RuI3, sheet by mBEEF (remark: doubtful) → work function 5.6 eV
intermetallic PtPd2Cu (0 0 1) in Cmcm, #63, thickness t = 7.6 Å by r²SCAN+D3(BJ) → work function 5.2 eV
intermetallic Fe2CoNi (11-20) in R3m, #160, thickness t = 6.2 Å by LDA (remark: doubtful: the cells may differ in a second way, such as a distortion that only some of them made, so their differences needn't come from the stated change) → work function 4.1 eV
BaNiAuP in P4/nmm, (101) surface, 11.0 Å film by r2SCAN → work function 2.9 eV
intermetallic ZrPd5In4 (1 0 1) in P4/mmm, #123, thickness t = 6.5 Å by HSE06 → work function 4.2 eV
SrAuCuSi2 (strontium gold copper silicide) in I-4m2, #119, (1 0 0)-oriented surface, thickness t = 4.2 Å by r2SCAN → work function 3.5 eV
MgAg2Zn in Fm-3m, (110) surface, 4.5 Å film by r2SCAN → work function 4.0 eV
YGeS (1 0 1) in P4/nmm, #129, thickness t = 17.2 Å by r2SCAN → work function 4.3 eV